{"formula": "MoCs₂Br₅I", "sg": "#107", "case": "with the lattice vectors of Rb₂MoBr₅I", "xc": "LDA", "N(E) within ~0.2 eV of EF [states/eV per atom]": 0.637, "spin polarization near the Fermi level [%]": 100, "highest spin moment of any atom [Bohr magnetons]": 1.600}
{"formula": "La6GeTe3S2", "sg": "C2/m", "xc": "HSE06", "N(E) within ~0.4 eV of EF [states/eV per atom]": 0.365}